Calculated properties

Task: estimate the SevenNet-l3i5+D3(BJ) (machine-learned potential) result for O₃SiZn (space group R3m).
Answer: C44 16.52 GPa and νH 0.352

Q: What does SevenNet-l3i5 (machine-learned potential) give for BiSbTi₆ (space group P6̄m2)?
A: The C44 is 5.92 GPa.

Task: estimate the PET-OMat-S (machine-learned potential) result for InN₂Sc (space group P3m1).
Answer: C44 48.79 GPa

Q: What does MACE-MPA-0+D3(BJ) (machine-learned potential) give for InGaTe2 (space group P-6m2)?
A: The C44 is 12.98 GPa.

Task: estimate the PET-OMat-S (machine-learned potential) result for BiGa₄PSb₂ (space group I4̄).
Answer: C44 37.29 GPa, νH 0.241, longitudinal sound speed in the polycrystalline material 3.903 km/s, transverse wave speed cT in a polycrystalline solid 2.281 km/s and θD from elastic constants 247.3 K

Task: estimate the GFN1-xTB (tight binding) result for Al₃AsP₂ (space group P3m1).
Answer: C44 29.79 GPa, νH 0.286, empirical Vickers hardness estimate 5.214 GPa, longitudinal sound speed in the polycrystalline material 6.407 km/s, transverse wave speed cT in a polycrystalline solid 3.506 km/s and θD from elastic constants 418.8 K

Task: estimate the DFT (PBE) result for half-Heusler HfPtGe (space group F-43m).
Answer: C44 77.21 GPa, νH 0.322, longitudinal sound speed in the polycrystalline material 4.297 km/s, transverse wave speed cT in a polycrystalline solid 2.201 km/s and θD from elastic constants 272.2 K

Task: estimate the MACE-MPA-0+D3(BJ) (machine-learned potential) result for Zr2SSe3 (space group P3m1) (on the lattice of Sn2SSe3).
Answer: C44 8.07 GPa